First-principles data

Formula; Space group; Theory; Result
triclinic C12H12N2O4; P-1, No. 2; r²SCAN+rVV10; "C 2p electron count per atom (filled states) 2.7; barycentre of the filled part of the C 2p band referenced to the valence band edge Ev -4.66 eV; H 1s electron count per atom (filled states) 0.6; barycentre of the filled part of the H 1s band referenced to the valence band edge Ev -5.94 eV; O 2p electron count per atom (filled states) 4.7; barycentre of the filled part of the O 2p band referenced to the valence band edge Ev -3.06 eV"
orthorhombic BaAu5Ga3; Cmcm, No. 63; DFT-r2SCAN; "Ba 5d partial density of states at the Fermi level per eV per Ba atom 0.40; Au 5d partial density of states at the Fermi level per eV per Au atom 0.093; Ga 4s partial density of states at the Fermi level per eV per Ga atom 0.080; Ga 4p partial density of states at the Fermi level per eV per Ga atom 0.49"